Simulation summary

1. Re4Ta2W [C2/m]: HISS+SOC calculated electronic band gap 0.00 eV
2. Fe3Ge [Fm-3m], Cd replacing Fe (next to 8 Fe), 1 out of 24: SevenNet-0 (machine-learned potential) ΔE_sub 1.90 eV
3. AuCuZn2(100) surface [Pmmn], 8.8 Å thick: HSE06 work function Φ 4.70 eV
4. Au2AgTe4 [C2/c]: r2SCAN+D4 mean density of states in a window of roughly ±0.4 eV centred on E_F 0.388 states/eV per atom
5. CdHgSTe3Zn2 [Amm2]: MACE-MPA-0 (machine-learned potential) polycrystalline transverse sound velocity 1.696 km/s, elastic-constant Debye temperature T_D 181.1 K
6. Ba3Br5PSr [Imm2]: MACE-MPA-0+D3(BJ) (machine-learned potential) elastic-constant Debye temperature T_D 171.6 K
7. CuS2Sc5Se6 [R3m]: HSE06 (remark: doubtful: the result may have an error that comes from the set-up or the analysis) electron effective mass 0.57 m_0
8. HfNb2Mo3 [P4/mmm]: r2SCAN+SOC mean density of states in a window of roughly ±0.4 eV centred on E_F 1.012 states/eV per atom